DFT results

Crystal & Case & Theory & Remark & Isotropic component of the ⁶⁹Ga hyperfine coupling tensor [MHz] & Principal value of A(⁶⁹Ga) with the smallest magnitude [MHz] & Intermediate-magnitude principal value of the ⁶⁹Ga hyperfine tensor [MHz] & Largest-magnitude ⁶⁹Ga A-tensor principal component [MHz] \\
\hline
amorphous oxide of In and Ga in the atomic ratio 1:2 & Ga atom (neighbours O at 1.78, 1.84 and 1.85 Å; nearest metal In at 2.88 Å; 4.68 Å from the defect) with the most spin in its sphere at an O vacancy holding one H (charge 0; as H on metal; the missing O was bonded to 1 In and 2 Ga; nearest metals Ga at 1.6 Å, Ga at 1.7 Å, In at 2.9 Å, Ga at 3.1 Å and Ga at 3.2 Å) & HSE06 on r2SCAN geometries & not checked against measurements; a learned potential made the glass; this method's Ga and In couplings were 30 to 70% too small in two measured radicals; the isotropic part lacks core polarization; this form is never the stable one in HSE06 & 1565 & 1486 & 1487 & 1722 \\
amorphous In-Ga-Zn oxide (In:Ga:Zn = 1:3:6) & Ga atom (neighbours O at 1.83, 1.90 and 1.90 Å; nearest metal Zn at 2.93 Å; 1.81 Å from the defect) with the most spin in its sphere at an O vacancy (charge +1; the missing O was bonded to 2 Ga and 1 Zn; nearest metals Ga at 1.8 Å, Zn at 2.2 Å, Ga at 2.3 Å, Zn at 3.1 Å and Ga at 3.1 Å) & r²SCAN & not checked against measurements; a learned potential made the glass; it may ionize in a larger cell; this method's Ga and In couplings were 30 to 70% too small in two measured radicals; the isotropic part lacks core polarization; this form is never the stable one in HSE06 & 2635 & 2567 & 2568 & 2769 \\
am-Ga$_2$O$_3$ & Ga atom (neighbours O at 1.83, 1.85, 1.92 and 1.97 Å; nearest metal Ga at 2.85 Å; 4.82 Å from the defect) at an O vacancy holding one H (charge 0; as H on metal; the missing O was bonded to 3 Ga; nearest metals Ga at 1.9 Å, Ga at 2.0 Å, Ga at 2.4 Å, Ga at 3.4 Å and Ga at 3.6 Å) & HSE06 on r2SCAN geometries & not checked against measurements; a learned potential made the glass; it may ionize in a larger cell; this method's Ga and In couplings were 30 to 70% too small in two measured radicals; the isotropic part lacks core polarization; this form is never the stable one in HSE06 & 360 & 355 & 356 & 370 \\
am-InGaZnO$_4$ & Ga atom (neighbours O at 1.88, 1.91, 1.95, 1.99 and 2.17 Å; nearest metal Zn at 3.07 Å; 4.42 Å from the defect) at an O vacancy (charge +1; the missing O was bonded to 3 In and 1 Ga; nearest metals In at 2.1 Å, In at 2.2 Å, In at 2.3 Å, Ga at 2.3 Å and Ga at 3.3 Å) & r²SCAN & not checked against measurements; a learned potential made the glass; it may ionize in a larger cell; this method's Ga and In couplings were 30 to 70% too small in two measured radicals; the isotropic part lacks core polarization; this form is never the stable one in HSE06 & 97.0 & 94.0 & 94.0 & 102 \\
amorphous In-Ga-Zn oxide (In:Ga:Zn = 3:1:1) & Ga atom (neighbours O at 1.83, 1.88, 2.03 and 2.14 Å; nearest metal In at 3.02 Å; 1.83 Å from the defect) at an O vacancy (charge +1; the missing O was bonded to 2 In and 1 Ga; nearest metals Ga at 1.8 Å, In at 2.0 Å, In at 2.9 Å, In at 3.3 Å and Zn at 3.3 Å) & HSE06 on r2SCAN geometries & not checked against measurements; a learned potential made the glass; this method's Ga and In couplings were 30 to 70% too small in two measured radicals; the isotropic part lacks core polarization; this form is never the stable one in HSE06 & 1017 & 979 & 982 & 1091 \\
amorphous oxide of Ga and Zn in the atomic ratio 1:5 & Ga atom (neighbours O at 1.85, 1.86 and 1.87 Å; nearest metal Zn at 3.05 Å; 1.67 Å from the defect) with the most spin in its sphere at an O vacancy (charge +1; the missing O was bonded to 1 Ga and 2 Zn; nearest metals Ga at 1.7 Å, Zn at 1.9 Å, Zn at 2.0 Å, Ga at 3.1 Å and Zn at 3.2 Å) & r²SCAN & not checked against measurements; a learned potential made the glass; this method's Ga and In couplings were 30 to 70% too small in two measured radicals; the isotropic part lacks core polarization; this form is never the stable one in HSE06 & 1369 & 1307 & 1308 & 1491 \\
amorphous In-Ga-Zn oxide (In:Ga:Zn = 1:4:1) & Ga atom (neighbours O at 1.91, 1.92, 1.94, 1.99, 2.11 and 2.26 Å; nearest metal Ga at 3.08 Å; 4.85 Å from the defect) at an O vacancy (charge +1; the missing O was bonded to 1 In, 2 Ga and 1 Zn; nearest metals Ga at 1.7 Å, Zn at 2.0 Å, Ga at 2.3 Å, In at 2.4 Å and Ga at 3.5 Å) & HSE06 on r2SCAN geometries & not checked against measurements; a learned potential made the glass; this method's Ga and In couplings were 30 to 70% too small in two measured radicals; the isotropic part lacks core polarization; this form is never the stable one in HSE06 & 37.6 & 36.0 & 36.3 & 40.3 \\
amorphous oxide of Ga and Zn in the atomic ratio 5:1 & Ga atom (neighbours O at 1.84, 1.88 and 1.89 Å; H at 1.86 Å; nearest metal Ga at 2.67 Å; 1.53 Å from the defect) at an O vacancy holding one H (charge 0; as H on metal; the missing O was bonded to 3 Ga; nearest metals Ga at 1.5 Å, Ga at 1.8 Å, Ga at 2.1 Å, Ga at 3.2 Å and Ga at 3.7 Å) & LAK on r2SCAN geometries & not checked against measurements; a learned potential made the glass; the isotropic part lacks core polarization; this form is never the stable one in HSE06 & 640 & 594 & 602 & 725 \\
amorphous InGaZnO_x (In/Ga/Zn molar ratio 1/2/1) & Ga atom (neighbours O at 1.89, 1.91, 1.91, 1.93 and 2.08 Å; nearest metal Ga at 2.81 Å; 4.93 Å from the defect) at an O vacancy (charge +1; the missing O was bonded to 1 In, 1 Ga and 1 Zn; nearest metals Ga at 1.9 Å, Zn at 2.3 Å, In at 2.5 Å, Ga at 3.2 Å and Zn at 3.2 Å) & r²SCAN & not checked against measurements; a learned potential made the glass; this method's Ga and In couplings were 30 to 70% too small in two measured radicals; the isotropic part lacks core polarization; this form is never the stable one in HSE06 & 95.0 & 92.0 & 92.0 & 101 \\
amorphous oxide of In and Ga in the atomic ratio 1:5 & Ga atom (neighbours O at 1.87, 1.88, 1.91, 1.91 and 2.09 Å; nearest metal Ga at 2.86 Å; 4.74 Å from the defect) at an O vacancy holding one H (charge 0; as H on metal; the missing O was bonded to 3 Ga; nearest metals Ga at 1.9 Å, Ga at 1.9 Å, Ga at 2.0 Å, Ga at 3.1 Å and Ga at 3.6 Å) & HSE06 on r2SCAN geometries & not checked against measurements; a learned potential made the glass; this method's Ga and In couplings were 30 to 70% too small in two measured radicals; the isotropic part lacks core polarization; this form is never the stable one in HSE06 & 73.3 & 71.9 & 72.6 & 75.5 \\
amorphous oxide of Ga and Zn in the atomic ratio 1:1 & Ga atom (neighbours O at 1.84, 1.85, 1.87 and 1.89 Å; nearest metal Ga at 3.02 Å; 4.6 Å from the defect) at an O vacancy (charge +1; the missing O was bonded to 1 Ga and 2 Zn; nearest metals Ga at 1.6 Å, Zn at 1.9 Å, Zn at 1.9 Å, Zn at 3.4 Å and Zn at 3.5 Å) & LAK on r2SCAN geometries & not checked against measurements; a learned potential made the glass; the isotropic part lacks core polarization; this form is never the stable one in HSE06 & 78.7 & 75.8 & 76.1 & 84.1 \\
amorphous InGaZnO_x (In/Ga/Zn molar ratio 1/3/2) & Ga atom (neighbours O at 1.87, 1.89 and 1.89 Å; nearest metal Ga at 2.72 Å; 1.98 Å from the defect) with the most spin in its sphere at an O vacancy holding one H (charge 0; as H on metal; the missing O was bonded to 3 Ga; nearest metals Ga at 1.7 Å, Ga at 2.0 Å, Ga at 2.1 Å, Ga at 3.4 Å and Ga at 3.6 Å) & LAK on r2SCAN geometries & not checked against measurements; a learned potential made the glass; the isotropic part lacks core polarization; this form is never the stable one in HSE06 & 1775 & 1705 & 1710 & 1910 \\
amorphous oxide of Ga and Zn in the atomic ratio 2:1 & Ga atom (neighbours O at 1.89, 1.91 and 1.93 Å; nearest metal Zn at 2.81 Å; 2.07 Å from the defect) with the most spin in its sphere at an O vacancy holding one H (charge 0; as H on metal; the missing O was bonded to 2 Ga and 1 Zn; nearest metals Ga at 1.7 Å, Ga at 2.1 Å, Zn at 2.2 Å, Ga at 3.1 Å and Ga at 3.3 Å) & r²SCAN & not checked against measurements; a learned potential made the glass; it may ionize in a larger cell; this method's Ga and In couplings were 30 to 70% too small in two measured radicals; the isotropic part lacks core polarization; this form is never the stable one in HSE06 & 3325 & 3265 & 3266 & 3446 \\
amorphous In-Ga oxide (In:Ga = 3:1) & Ga atom (neighbours O at 1.82, 1.84 and 1.84 Å; nearest metal Ga at 2.90 Å; 1.74 Å from the defect) with the most spin in its sphere at an O vacancy (charge +1; the missing O was bonded to 1 In and 2 Ga; nearest metals Ga at 1.7 Å, In at 2.1 Å, Ga at 2.1 Å, Ga at 3.2 Å and In at 3.2 Å) & LAK on r2SCAN geometries & not checked against measurements; a learned potential made the glass; the isotropic part lacks core polarization; this form is never the stable one in HSE06 & 1514 & 1441 & 1443 & 1659 \\
amorphous In-Ga-Zn oxide (In:Ga:Zn = 5:1:3) & Ga atom (neighbours O at 1.82, 1.83 and 1.88 Å; nearest metal Ga at 3.04 Å; 1.84 Å from the defect) with the most spin in its sphere at an O vacancy (charge +1; the missing O was bonded to 1 Ga and 2 Zn; nearest metals Ga at 1.8 Å, Zn at 2.0 Å, Zn at 2.2 Å, In at 2.9 Å and Ga at 3.4 Å) & HSE06 on r2SCAN geometries & not checked against measurements; a learned potential made the glass; this method's Ga and In couplings were 30 to 70% too small in two measured radicals; the isotropic part lacks core polarization; this form is never the stable one in HSE06 & 904 & 851 & 853 & 1007 \\